Computed values

Within LC-ωPBE-D3(BJ)/SMD//B3LYP-D4, the aqueous oxidation of the Ge-Ge bond of Ge(OH)2-Ge on an edge of a ten-atom cage cut from germanium and capped with H, as on a (100) face (a cluster model of germanium) by peracetic acid (extra explicit H2O: 3, etchant: 1 mol/L, reaction type: multistep oxidation) (remark: this method missed its lab check; the change with temperature is unreliable; B3LYP-D4 and ωB97M-V disagree, so the saddle may be misplaced; ωB97M-V's barriers for Ge and SiGe are far above those from measured etch rates) is found to have a log10(k_Eyring/s⁻¹) per bond at 80 °C with 1 mol/L etchant of -7.4. the aqueous-phase reaction of Ge(OH)₃-OH with water that breaks the Ge–O bond (model with 3 extra explicit waters, reacting associatively in pure water) was studied in r²SCAN-D4/SMD//B3LYP-D4 (remark: this method missed its lab check; the change with temperature is unreliable), where its per-bond log10 TST rate (rate in s⁻¹) in water alone at T = 80 °C equals 4.8 and its per-bond log10 TST rate (rate in s⁻¹) in water alone at T = 160 °C equals 4.5.